Simulation summary

[r²SCAN] tetragonal DyPd4P3(102) slab [No. 123]: r2SCAN-calculated hydrogen adsorption energy ΔE_H = -0.04 eV, CH3 adsorption energy (r2SCAN) = 0.56 eV, ΔE(H*) − ΔE(CH3*) computed with r2SCAN = -0.60 eV
[r²SCAN] trigonal TaMn3(0001) slab [No. 156]: r2SCAN-calculated hydrogen adsorption energy ΔE_H = -0.869 eV, CO adsorption energy (r2SCAN) = -1.94 eV, ΔE(H*) − ΔE(CO*) computed with r2SCAN = 1.07 eV
[r²SCAN] tetragonal ZrTa3C4(100) slab [No. 139]: r2SCAN-calculated hydrogen adsorption energy ΔE_H = 0.01 eV, r2SCAN-calculated nitrogen adsorption energy ΔE_N = -0.09 eV, r²SCAN adsorption energy difference ΔE_H* − ΔE_N* = 0.093 eV
[r²SCAN] tetragonal Fe5Ni4(301) slab [No. 139]: r2SCAN-calculated hydrogen adsorption energy ΔE_H = -0.69 eV, CO adsorption energy (r2SCAN) = -1.823 eV, ΔE(H*) − ΔE(CO*) computed with r2SCAN = 1.13 eV
[r²SCAN] Na2IrO3 [C2/m], (10-1) surface: r2SCAN-calculated hydrogen adsorption energy ΔE_H = -0.935 eV, CO adsorption energy (r2SCAN) = -2.46 eV, ΔE(H*) − ΔE(CO*) computed with r2SCAN = 1.52 eV
[r²SCAN] tetragonal Fe2ReAl(102) slab [No. 123]: r2SCAN-calculated hydrogen adsorption energy ΔE_H = -0.89 eV, r2SCAN-calculated sulfur adsorption energy ΔE_S = -3.02 eV, r²SCAN adsorption energy difference ΔE_H* − ΔE_S* = 2.13 eV
[r²SCAN] tetragonal ThCr2Si2C(001) slab [No. 123]: r2SCAN-calculated hydrogen adsorption energy ΔE_H = -0.63 eV, r2SCAN-calculated sulfur adsorption energy ΔE_S = -2.99 eV, r²SCAN adsorption energy difference ΔE_H* − ΔE_S* = 2.36 eV
[r²SCAN] hexagonal Pt2BiSb(11-20) slab [No. 187]: r2SCAN-calculated hydrogen adsorption energy ΔE_H = -0.23 eV, r2SCAN-calculated sulfur adsorption energy ΔE_S = -0.44 eV, r²SCAN adsorption energy difference ΔE_H* − ΔE_S* = 0.21 eV
[r²SCAN] 6H-BaFeO3 [P63/mmc], (0001) surface: r2SCAN-calculated hydrogen adsorption energy ΔE_H = -1.237 eV
[r²SCAN] hexagonal Ti2VNi12Al(0001) slab [No. 187]: r2SCAN-calculated hydrogen adsorption energy ΔE_H = -1.05 eV
[r²SCAN] Gd2Pd2Cd [P4/mbm], (201) surface: r2SCAN-calculated hydrogen adsorption energy ΔE_H = -0.55 eV, CO adsorption energy (r2SCAN) = -1.249 eV, ΔE(H*) − ΔE(CO*) computed with r2SCAN = 0.70 eV
[r²SCAN] ZrNbN [P4/nmm], slab: large (remark: +0.12 eV on another face): r2SCAN-calculated hydrogen adsorption energy ΔE_H = -1.15 eV
[r²SCAN] monoclinic RbZr5S8(20-1) slab [No. 12]: r2SCAN-calculated hydrogen adsorption energy ΔE_H = 0.14 eV, OH adsorption energy (r2SCAN) = -1.503 eV, ΔE(H*) − ΔE(OH*) computed with r2SCAN = 1.64 eV
[r²SCAN] IrO2 [Pa-3], (111) surface: r2SCAN-calculated hydrogen adsorption energy ΔE_H = -1.07 eV, CH3 adsorption energy (r2SCAN) = 0.08 eV, ΔE(H*) − ΔE(CH3*) computed with r2SCAN = -1.15 eV
[r²SCAN] cubic Mn6Ni16As7(111) slab [No. 225]: r2SCAN-calculated hydrogen adsorption energy ΔE_H = -0.83 eV, r2SCAN-calculated oxygen adsorption energy ΔE_O = -1.27 eV, r²SCAN adsorption energy difference ΔE_H* − ΔE_O* = 0.44 eV
[r²SCAN] Zr3O [R32], (11-26) surface: r2SCAN-calculated hydrogen adsorption energy ΔE_H = -1.40 eV